First-principles data

a collision-limit estimate on PBE0-D3(BJ) run on gas-phase reaction PdCl2(tmeda) → PdCl(tmeda) + Cl, tmeda: tetramethylethylenediamine (remark: not checked against measurements) finished: log10 k∞ (s⁻¹), upper bound, 200 °C = -17.9, log10 k∞ (s⁻¹), upper bound, 300 °C = -11.6, log10 k∞ (s⁻¹), upper bound, 400 °C = -7.2
r²SCAN ΔSCF on r²SCAN+rVV10 geometries run on bare (111)-oriented copper surface, Cl atom (bonded to 3 Cu of the surface; one of 3 alike) of reacted AsCl3 (split into As (on Cu) and 3 × Cl (on Cu)), 1.14 nm⁻² coverage (remark: its lab check passed, but had no case like this; other products may be lower) finished: BE(Cl 2p3/2) relative to the Fermi edge with single-line experimental calibration = 198.31 eV